bare Ir(111), loss peak (mostly the symmetric C-H stretch of CH3 bonded to Ir) in the infrared difference spectrum (after less before, reacting groups only, field normal to the surface, 20 cm-1 line width) of the step Me* + H* → CH4 (earlier: CH4 dissociates at a bond to H), 1.0 nm² cell
functional: r2SCAN+rVV10
remark: not checked against measurements; the product may have lower forms
integrated IR intensity of a single line as high as the loss peak, per cell: 4.3 km/mol

α-cristobalite SiO2(101) surface with 4.9 single silanol groups per nm², loss peak (mostly the antisymmetric deformation of CH3 bonded to Si) in the infrared difference spectrum (after less before, reacting groups only, field normal to the surface, 20 cm-1 line width) of the step O-SiMe3* + GaMe3 → O-GaMe2* + SiMe4 (earlier: SiMe3(NMe2) binds at O-H and loses NMe2 as HNMe2), in-plane cell area of 1.6 nm²
functional: r2SCAN+rVV10
remark: not checked against measurements; the product may have lower forms
integrated IR intensity of a single line as high as the loss peak, per cell: 6.1 km/mol